Calculated properties

Pt5Pd (space group P4/mmm), (110) surface, 3.9 Å film; r²SCAN; E_surf 2.04 J/m²
Ca2TiPt3Si4 (space group C222), Pd_Pt (4-fold site), 1/9 substitution; PET-OMat-S (machine-learned potential); ΔE_sub 0.65 eV
SrTe3 (space group P-421m), (100) surface, 11.6 Å film; r²SCAN; E_surf 0.20 J/m²
RbK2Tl3I6 (space group C2/m); r²SCAN; speed of sound (shear waves, polycrystal) 1.145 km s⁻¹; Debye temperature from elastic wave velocities 106.9 K
Al2Se2Te (space group I4_1md), S_Te, 1/8 substitution; HSE12; calculated maximum bandgap in the neighbourhood of the Fermi energy 3.590 eV; calculated E_LUMO − E_HOMO 3.590 eV
Nb4NiAs (space group P4/mcc), (101)-oriented surface, 7.8 Å slab; PBEsol; average DOS within approximately ±0.2 eV of the Fermi level 1.008 states/eV per atom
Hf3ZrTiN5 (space group R3m), V_N^× (site 2 of 5), simulation box of 40 atoms; r²SCAN; mean outward relaxation of the nearest neighbours around the defect 0.014 angstrom; maximum displacement of a host atom from its unrelaxed position 0.045 angstrom
Co8Si (space group I4/mmm), (110) surface, 15.6 Å film; r²SCAN; net magnetic moment μ 1.55 μB per atom
ZrAuIn, (10-10) film, thickness ≈ 12 Å, indices referred to the ordered cell, Pd substituted for the outermost Au; HSE06; average DOS within approximately ±0.2 eV of the Fermi level 0.490 states/eV per atom
ordered Mg0.2Zn0.8O (space group Immm), Cd_Zn (site 1 of 2), 1/20 substitution; r²SCAN; calculated maximum bandgap in the neighbourhood of the Fermi energy 1.857 eV; calculated E_LUMO − E_HOMO 1.857 eV; vs expt.: Mg0.2Zn0.8O (alloy, wurtzite, P63mc): optical gap 3.75 eV (film, 300 K, nominal composition, Mg fraction 0.1725 by EDX, Tauc plot of absorption)
Pd8Te (space group I4/mmm); r2SCAN-L; average DOS within approximately ±0.2 eV of the Fermi level 1.044 states/eV per atom
SrPd12 (space group Immm), V_Pd^× (site 1 of 3), in the palladium-rich limit, using a cell of 26 atoms; r²SCAN; ΔE_f 1.22 eV